Computed values

DFT-PBEsol run on SiO2(101) (α-cristobalite, 4.9 single silanols/nm²), band of the Si-O stretch of OH bonded to Si (mixed with the motion of the slab's own bonds; bend of OH bonded to Si; 5 modes per cell) at the reacting site before the step O-Hf(C5H5)(OH)2* + H2O → O-Hf(OH)3* + CpH (earlier: HfCp(NMe2)3 binds at O-H and loses NMe2 as HNMe2, then H2O replaces the grafted group's NMe2 with OH, releasing HNMe2 (twice)), in-plane cell area of 1.6 nm² (remark: such values missed their lab check in r2SCAN+rVV10) finished: mean harmonic wavenumber weighted by IR intensity = 923 cm⁻¹
DFT-r2SCAN run on In-Ga-Zn oxide (amorphous, 4:2:3 metal atomic ratio), O atom (bonded to 2 In and 1 Zn; 2.08 Å from the defect) at interstitial H (charge +1; as a hydroxyl; nearest metals In at 2.6 Å, In at 2.7 Å, In at 2.8 Å, In at 2.9 Å and Ga at 3.1 Å) (remark: such values missed their lab check; a learned potential made the glass) finished: ¹⁷O NMR quadrupolar coupling parameter C_Q = 4.42 MHz, EFG tensor asymmetry = 0.46
HSE06 ΔSCF run on SiO2/4H-SiC (polar faces), O atom (bonded to 1 Si at 1.60 Å and 1 Sb at 2.01 Å with an angle of 112°; bonded to the added Sb; 2.9 Å into the amorphous SiO2 from the interface at the Si face (0001) of 4H-SiC) at a Si dangling bond (backed by three O) with Sb in place of the Si (charge 0; 4.8 Å into the amorphous SiO2 from the interface at the Si face (0001) of 4H-SiC) in a stack (remark: atoms' shifts narrowly missed their lab check; one small model of the interface) finished: oxygen 1s binding energy minus its average over the interior of the amorphous SiO2 lacking the defect = -1.20 eV
r2SCAN+rVV10 on r2SCAN geometries run on excess W atom in non-crystalline HfAl2O5, Fermi energy at midgap (remark: not checked against measurements; a learned potential made the glass; a higher charge may be more stable) finished: ground-state charge state = 4 e
DFT-PBEsol run on amorphous InGaZnO4 with 6.9 OH per nm², band of the Ga-O stretch of OH bonded to Ga and Mo (one mode per cell) at the reacting site before the step O-MoO2Cl* + H2O → O-MoO2(OH)* + HCl (earlier: MoO2Cl2 binds at O-H and loses Cl as HCl), 1.2 nm² cell (remark: such values missed their lab check in r2SCAN+rVV10; one small patch, and a learned potential made the glass) finished: harmonic wavenumber = 568 cm⁻¹
rev-vdW-DF2//r2SCAN+rVV10 run on clean Co(0001) surface after uptake of 9.5 Cl atoms/nm², reaction Cl(g) → Cl(surface), surface area of 0.63 nm² per cell (remark: r2SCAN+rVV10 missed its lab check) finished: mean reaction energy between zero coverage and this coverage = -3.36 eV
LDA on r2SCAN+rVV10 geometries run on orthorhombic (Pca2_1) Hf0.5Zr0.5O2(001) ferroelectric capacitor with O-terminated IrO2(100) electrodes at zero bias, 8 cation planes thick, ordered alloy, rutile IrO2 strained to fit the film, abrupt single-domain model, polarization counted from cubic fluorite, with 1 O added for each outermost cation at its top interface (remark: not checked against measurements; carriers spilled into the film in r2SCAN+rVV10, so barriers and fields reflect a pinned band edge, not the interface) finished: shift in the average of the top and bottom electron barriers on switching the polarization from down to up = 1.45 eV
r2SCAN with HSE06 band edges run on InAlP2 (P-4m2), interstitial Mg (remark: a further charge may be stable; a lower state may be missing) finished: highest stable defect charge state = 2 e
rev-vdW-DF2 run on elementary step SiHCl3* → SiHCl2* + Cl* on the Si termination of TaSi2(10-12) at 6.5 nm⁻² I precoverage, in-plane cell area 1.53 nm² (remark: not checked against measurements; the surface itself rearranges; an adsorbed state may be short-lived; the layer rearranges into a higher form than its reference, and a lower one may exist; the search may have missed a lower arrangement of the layer) finished: surface reaction energy ΔE, each adsorbate in its own cell = 1.13 eV
r2SCAN+rVV10 run on amorphous SiO2 with one OH group to six Si (modelled as Si36O75H6), reaction Si-O + CH3OH → Si-OCH3 + H-O of one molecule with one Si-O bond, at one 1.63 Å bond picked for a low transition state, with the attacked Si bonded to 4 O, and the leaving O to 2 Si at an angle of 136° to the bond (remark: not checked against measurements; the glass is a bond-switching model; other bonds change too) finished: energy of the pre-reaction complex relative to the gas-phase molecule and the bare glass = -0.29 eV
B3LYP-D4/C-PCM run on second intermediate in the aqueous cleavage of the Si-O bond of Si(CH3)(OH)2-OSi(OH)3 (a cluster model of a low-k organosilicate) by HF with HCl, 3 further explicit waters, etchant at 1 mol/L, its parts already together, associative path; at this point: adduct finished: Si–O_LG distance (LG: leaving group) = 1.954 Å, Si–F distance to the incoming group = 1.683 Å, angle subtended at the central atom by the added group and the leaving group = 171 °
r2SCAN+rVV10 run on polar orthorhombic (Pca21) HfO2 with Sc on 12.5% of the cation sites and compensating vacancies on 3.12% of the O sites, clamped to the polar phase's (111) plane at -2% biaxial strain, in its own lowest orientation, one quasi-random Hf28Sc4O62 cell (remark: not checked against measurements) finished: shortest axis of the pseudocubic unit cell = 5.008 Å, intermediate edge length of the pseudocubic cell = 5.034 Å, longest pseudocubic lattice parameter = 5.157 Å
r2SCAN+rVV10 on r2SCAN geometries run on monolayer of MoS2, one impact of a neutral 25 eV Ne atom, incident along the normal, aimed at a point 0.1 Å from the highest Mo atom, on a line that passes 1.77 Å from S at the top and 1.80 Å from S at the top, slab at 0 K, at the moment of the greatest force on the projectile (remark: not checked against measurements; one trajectory, not a mean) finished: E_pot relative to the resting slab plus the isolated projectile = 18.82 eV
DFT-r2SCAN run on TiSi (Pnma), vanadium-on-Si substitution (remark: not checked against measurements) finished: dissolution energy of V with elemental bulk V and Si as reference states = 2.55 eV
PBEsol ΔSCF on r2SCAN+rVV10 geometries run on HfO2 (amorphous, bare surface), surface O atom (bonded to H and 2 Hf; donating an H bond to O; 0.2 Å above the adsorbate-free surface's top heavy atom) beside reacted H2O (split into OH (on Hf) and H (on O)), adsorbate coverage of 0.84 per nm² (remark: its lab check passed, but had no case like this; one small patch, and a learned potential made the glass; other products may be lower) finished: E_B(O 1s) (adsorbate-free surface E_vac = 0, calibrated to one experimental line) = 537.03 eV, oxygen 1s core-electron binding energy shift (ΔCEBE) from the same level in the substrate = 1.26 eV
DFT-r2SCAN run on AlTi2N (P6_3/mmc), Cd-on-Ti substitution finished: Bader charge on Cd = -0.39 e, μ(Cd) = 0 μB, relaxation volume = 7.0 Å3, minimum Cd-N distance = 2.53 Å, minimum Cd-Al distance = 2.64 Å, minimum Cd-Ti distance = 3.03 Å